Simulation summary

cubic ScPdAuZn (110) (F-43m, No. 216), film thickness 9.0 Å | LDA (remark: doubtful: it includes the strain energy of another functional's geometry) | surface energy σ: 1.8 J m⁻²
trigonal TaCrGaC (P-3m1, No. 164), Ge substituting for C (next to 6 Cr), 1 out of 8 | r²SCAN (remark: doubtful: the cells may be in different spin or electronic states, so their differences needn't come from the stated change) | energy of substitution: 1.2 eV
triclinic MnC2N2S2 (P-1, No. 2), neutral N antisite on the C site, cell size N_atoms = 28 | HLE17 | net spin magnetisation per cell: 1 μB | highest spin magnetic moment among all atomic sites: 4.545 μB
trigonal FeCo3Pd2 (P3m1, No. 156) | EAM (force field) | Voigt–Reuss–Hill shear modulus: 52.01 GPa | aggregate Young's modulus Y (VRH): 141.4 GPa | stiffness matrix element C11: 249.9 GPa | stiffness matrix element C12: 155.4 GPa | stiffness matrix element C13: 110.8 GPa | stiffness matrix element C33: 252.1 GPa
monoclinic Li3Tl2Br5 (010) (C2/m, No. 12), film thickness 8.3 Å | GAM | VBM depth below vacuum: 6.1 eV
hexagonal Y2CS (P6_3/mmc, No. 194), As substituting for C, 1 out of 8 | PET-MAD-S 1.6 (machine-learned potential) | energy of substitution: -1.4 eV
ZrGeO4 (P21/c) | PBEsol | calculated E_gap: 2.6 eV
trigonal MgCd4Hg3S8 (P3m1, No. 156), Zn substituting for Hg (site 3 of 3), 1 out of 9 | HSE06 | energy of substitution: -1.4 eV